Calculated properties

According to DFT (r2SCAN), a (01-15) slab of rhombohedral Pb2In2BaSb2 in No. 166 has a surface formation energy of 0.36 J m-2.

According to DFT (r2SCAN), a (111) slab of cubic CrSi in No. 198 has a surface formation energy of 2.09 J m-2.

According to r2SCAN+rVV10, the (11-20) surface of wurtzite CdTe in P63mc has a surface formation energy of 0.34 J m-2.

According to DFT (r2SCAN), a (22-1) slab of monoclinic Si2B11P in No. 8 (remark: may be polar) has a surface formation energy of 2.91 J m-2.

According to DFT (r2SCAN), a (101) slab of orthorhombic WO2 in No. 62 has a surface formation energy of 0.66 J m-2.

At the DFT (r2SCAN) level, a (001) slab of orthorhombic Cu3Ir7Ta30 in No. 47 shows a surface formation energy of 2.72 J m-2.

According to DFT (r2SCAN), the (101) surface of TiW4SiB2 in I4/mcm has a surface formation energy of 3.44 J m-2.

At the r2SCAN+rVV10 level, a (100) slab of cubic In8SbAs7 in No. 216 shows a surface formation energy of 0.81 J m-2.

According to r2SCAN+rVV10, the (106) surface of HfHO in P-4m2 has a surface formation energy of 1.44 J m-2.

At the r2SCAN+rVV10 level, a (310) slab of monoclinic Sn3InSb in No. 12 (remark: perhaps lowered by a distortion) shows a surface formation energy of 0.68 J m-2.

At the DFT (r2SCAN) level, a (001) slab of tetragonal Au4O5Te in No. 119 shows a surface formation energy of 0.51 J m-2.

According to DFT (r2SCAN), a (103) slab of tetragonal MnTiH in No. 123 has a surface formation energy of 1.80 J m-2.

According to DFT (r2SCAN), a (101) slab of tetragonal Fe9Si in No. 88 has a surface formation energy of 2.51 J m-2.

At the DFT (r2SCAN) level, a (100) slab of monoclinic TiO2 in No. 15 shows a surface formation energy of 0.58 J m-2. Measurements on TiO2 (rutile, P42/mnm) find a mean surface energy of 2.2 J/m² (calorimetry).

According to r2SCAN+U, a (111) slab of monoclinic TaTi2O6 in No. 12 has a surface formation energy of 1.09 J m-2.

According to DFT (r2SCAN), a (10-14) slab of rhombohedral NbNaN2 in No. 166 has a surface formation energy of 0.74 J m-2.

According to r2SCAN+rVV10, a (10-14) slab of rhombohedral Pb2AsI in No. 166 has a surface formation energy of 0.36 J m-2.

At the DFT (r2SCAN) level, the (101) surface of Sr4Ca4Ti3Ge5O24 in P1 shows a surface formation energy of 1.28 J m-2.

According to DFT (r2SCAN), a (112) slab of tetragonal Sn2Ru4TaLu in No. 123 has a surface formation energy of 1.79 J m-2.

According to DFT (r2SCAN), the (10-10) surface of GaF3 in R-3c has a surface formation energy of 0.88 J m-2.

At the DFT (r2SCAN) level, a (10-12) slab of hexagonal Nb2ZrN2 in No. 194 shows a surface formation energy of 2.29 J m-2.

According to r2SCAN+rVV10, a (100) slab of cristobalite-type BAsO4 has a surface formation energy of 0.82 J m-2.

At the DFT-PBEsol level, the (015) surface of CrTh2N3 in Immm shows a surface formation energy of 1.85 J m-2.

According to DFT (r2SCAN), a (010) slab of orthorhombic Ag2S in No. 63 has a surface formation energy of 0.27 J m-2.